Q: What does r²SCAN give for ZrCuSn2 (P4/nmm)?
A: The per-atom electron population of the occupied Sn(5p) states is 2.9 and the occupied Sn 5p band center relative to the Fermi level is -3.13 eV.

Task: estimate the r2SCAN+rVV10 result for RbNaCu2I4 (I222).
Answer: effective mass of electrons 1.20 m_e

Q: What does r²SCAN give for MgZr3Tc2 (P4/mmm)?
A: The interband contribution to ε_2 at 3 eV is 23 and the interband contribution to ε_2 at 5 eV is 11.

Task: estimate the r²SCAN result for Th2Ta2O9 (C2221).
Answer: average net Bader charge per Th atom 2.83 e, average net Bader charge per Ta atom 3.04 e and average net Bader charge per O atom -1.31 e

Q: What does r²SCAN give for BaIn4Ge2 (P42/mnm)?
A: The g(E_F) is 0.37 per eV per atom.

Q: What does r2SCAN+U give for PbMgMn2F8 (Cmmm)?
A: The a-axis hole effective mass is 2.5 m_e, the hole effective mass along the b axis is 25 m_e and the m_h* along c is 37 m_e.

Task: estimate the r²SCAN result for PtCu3Zn (C2/m).
Answer: average net Bader charge per Pt atom -0.84 e, average net Bader charge per Cu atom 0.14 e and average net Bader charge per Zn atom 0.43 e

Q: What does r²SCAN give for BaCaCu2 (Amm2)?
A: The maximum ρλ over the transport axes is 29.0 ×10⁻¹⁶ Ω m².